Simulation summary

[r2SCAN+SOC] rutile vanadium(IV) oxide [P4₂/mnm, tetragonal], uniaxially strained by -1.5% along [110]: net spin moment = 0.33 μB per atom
[PBEsol] BaLuO₈P₂ [P3̄m1, trigonal], ε_biax = +1% in the (0001) plane: calculated band gap = 0.00 eV
[SOGGA] MoNi₁₄V [Imm2, orthorhombic]: calculated band gap = 0.00 eV
[r2SCAN+D3(BJ)] Cl₅Ge₂H [P2₁/c, monoclinic]: mh* (harmonic average over directions) = 2.842 m₀
[PET-OMat-S (machine-learned potential)] Ba₃MgSr₅ [Imm2, orthorhombic], ε_biax = +1.5% in the (010) plane: volume = 53.6 Å³/atom
[HSE06] BaCa₄Se₂Te₃ [Cm, monoclinic] (remark: doubtful): electron band mass = 0.37 m₀
[GLLB-SC] potassium hexafluorophosphate [R3̄, rhombohedral], sheared by +1.8% between the [0001] and [112̄0] axes: electron band mass = 0.77 m₀
[EV93] Cs2AgRhCl6 [Fm-3m]: median of the energy distribution of optical transitions = 4.268 eV